Simulation summary

Crystal & Space group & Theory & E_form [eV per atom] & experimental value \\
\hline
tetragonal Ba3Mg4Cu2Ge6 & I4/mmm, tetragonal & r2SCAN & -0.5 & - \\
MoFeCo4Ga2 & R-3m & r2SCAN & -0.2 & - \\
trigonal CsCu3OTe & P3m1, trigonal & r2SCAN & -0.5 & - \\
MgAgAs-type LuNiSb & - & r2SCAN+rVV10 & -1.0 & - \\
cubic Mn2RuPt & Fm-3m, cubic & r2SCAN & -0.4 & - \\
monoclinic CsAuS3 & P21/m, monoclinic & r2SCAN+rVV10 & -0.5 & - \\
monoclinic NaSiH3 & Cm, monoclinic & r2SCAN & -0.1 & - \\
anatase-type ZrO2 & I41/amd, tetragonal & PBE & -3.4 & ZrO2 (baddeleyite, P21/c): formation enthalpy -1100.6 kJ/mol (298 K) \\